cubic Ag3PO4, +0.8% axial strain in the [001] direction; sX-LDA; calculated band-gap energy: 1.85 eV
Ir5Pt3Ni2 [Cm], Cm configuration, 52% heteroatomic pairs; PET-OMat-S (machine-learned potential); cell volume per atom: 14.2 Å³ per atom
RbTlF2 [Amm2]; DD-r²SCANH; calculated min. direct gap: 5.976 eV
C28H30O2S2 [P-1], external pressure of 2 GPa; DD-RSH-CAM; calculated min. direct gap: 2.382 eV
WNi4 [I4/m]; MACE-MPA-0 (machine-learned potential); formation enthalpy: -0.11 eV per atom
B11 TiAu [P4/nmm], -2% biaxial strain in the (001) plane; LDA+SOC; average DOS within approximately ±0.2 eV of the Fermi level: 0.513 states/eV per atom; mean Fermi speed: 4.056 10⁵ m/s
C13H10N4Te5 [C2]; r²SCAN+D3(BJ); calculated band-gap energy: 1.37 eV
GeCl3F3Si [C2/m], external pressure of 2 GPa; HSE06+D3; cell parameter a: 12.65 Å; b lattice parameter: 9.197 Å; unit-cell parameter c: 5.781 Å; density: 2.612 g cm⁻³; average nearest-neighbor distance: 1.856 Å; shortest Si nearest-neighbour distance: 1.996 Å